Crystal; Case; Theory; Remark; Excess energy of the relaxed damaged cell over the undamaged cell [eV]
Si3N4; PKA on the N sublattice, β-phase Si3N4, 20.6 eV primary knock-on atom from a site off the C_3 axes, 3-fold coordinated by Si, 182-atom simulation cell at 0 K, launched in the [0.1 -0.05 -0.05 1] direction, 38° from head-on with a bonded neighbour, aimed to miss the Si atom 1.4 Å ahead by 1.1 Å, one run; r2SCAN; not checked against measurements; 10.96